First-principles data

With DFT (r2SCAN), we obtain for Li3Hg (space group Pm-3m) a total magnetic moment per atom of 0.00 μ_B/atom.
With DFT (r2SCAN), we obtain for Mg6NiPd5 (space group #164) a total magnetic moment per atom of 0.00 μ_B/atom.
With r²SCAN+U, we obtain for KPb2MgZnV3O12 (space group #88) a total magnetic moment per atom of 0.00 μ_B/atom.
Calculations on Li3Zn2Sn4 (space group P63/mmc) with DFT (r2SCAN) yield a total magnetic moment per atom of 0.00 μ_B/atom.
Calculations on NaInTe2 (space group #72) with r²SCAN+rVV10 yield a total magnetic moment per atom of 0.00 μ_B/atom.
Calculations on CaTeO3 (space group P63mc) with DFT (r2SCAN) yield a total magnetic moment per atom of 0.00 μ_B/atom.
Calculations on ordered PbSe0.75S0.25 (space group #221) with r²SCAN+rVV10 yield a total magnetic moment per atom of 0.00 μ_B/atom.
With r²SCAN+rVV10, we obtain for CoNiGa2 (space group #225) a total magnetic moment per atom of 0.34 μ_B/atom.
With DFT (r2SCAN), we obtain for InPb2Bi2 (space group #139) a total magnetic moment per atom of 0.00 μ_B/atom.
Calculations on Ca2Tm2Cu5O10 (space group #14) with r²SCAN+U (remark: 4f moments left out) yield a total magnetic moment per atom of 0.00 μ_B/atom.
Calculations on Sr4Be2Al6O3(BO3)8 (space group #155) with PBE0 yield a total magnetic moment per atom of 0.00 μ_B/atom.
With DFT (r2SCAN), we obtain for cristobalite-type PON (space group #24) a total magnetic moment per atom of 0.00 μ_B/atom.
Calculations on Ca2CuZn2AsP2 (space group #186) with DFT (r2SCAN) yield a total magnetic moment per atom of 0.00 μ_B/atom.
With DFT (r2SCAN), we obtain for LaSiAsO6 (space group #188) a total magnetic moment per atom of 0.00 μ_B/atom.
Calculations on BaPt3Si (space group #99) with DFT (PBEsol) yield a total magnetic moment per atom of 0.00 μ_B/atom.
With DFT (r2SCAN), we obtain for KBaHfNbO6 (space group #216) a total magnetic moment per atom of 0.00 μ_B/atom.
With DFT (r2SCAN), we obtain for Nb3SiO6F6 (space group Im-3m) (remark: the magnetic order is undecided) a total magnetic moment per atom of 0.00 μ_B/atom.
Calculations on Mg4RhPt6As6 (space group #229) with DFT (r2SCAN) yield a total magnetic moment per atom of 0.00 μ_B/atom.
Calculations on Tl2SiTe3 (space group #62) with vdW-DF-cx yield a total magnetic moment per atom of 0.00 μ_B/atom.
Calculations on HfNb2Cu (space group #129) with DFT (r2SCAN) yield a total magnetic moment per atom of 0.00 μ_B/atom.
With r²SCANh, we obtain for Bi2MoO6 (space group Pca21) a total magnetic moment per atom of 0.00 μ_B/atom.
Calculations on LaTe3 (space group Cmcm) with DFT (r2SCAN) yield a total magnetic moment per atom of 0.00 μ_B/atom.
With DFT (r2SCAN), we obtain for Zn3As2Se6 (space group #217) a total magnetic moment per atom of 0.00 μ_B/atom.
Calculations on Li2AlBTe4 (space group #7) with B3LYP yield a total magnetic moment per atom of 0.00 μ_B/atom.
Calculations on Ga2GeTe (space group #122) with HSE06+D3 yield a total magnetic moment per atom of 0.00 μ_B/atom.
Calculations on K6NaGeVO8 (space group P-1) with hybrid DFT (HSE06) yield a total magnetic moment per atom of 0.00 μ_B/atom.
With DFT (r2SCAN), we obtain for Ca2B2O5 (space group #14) a total magnetic moment per atom of 0.00 μ_B/atom.
With DFT (r2SCAN), we obtain for epsilon-FeSi (space group P213) (remark: the magnetic order is undecided) a total magnetic moment per atom of 0.00 μ_B/atom. In experiments on FeSi (phase not stated), the saturation moment per atom is 0.1 μB (5 K, disordered alloy, per Fe atom, magnetisation measurements).
With DFT (PBEsol), we obtain for Sc5MgOs4 (space group #83) a total magnetic moment per atom of 0.00 μ_B/atom.
Calculations on IrPt2 (space group #194) with DFT (r2SCAN) yield a total magnetic moment per atom of 0.00 μ_B/atom.
With DFT (r2SCAN), we obtain for Y4CdMo3O16 (space group P2/c) a total magnetic moment per atom of 0.00 μ_B/atom.
With r²SCAN+U, we obtain for LiTiMoO4 (space group #91) a total magnetic moment per atom of 0.00 μ_B/atom.